compound & symmetry & theory & result \\
\hline
Na2LiBr3 & P-3m1 & r2SCAN & density 3.32 g/cm3; energy relative to the most stable decomposition products 12 meV/atom; cohesive energy 3.06 eV per atom \\
Zr2Au2In & P4/mbm & r2SCAN & formation energy -0.57 eV per atom \\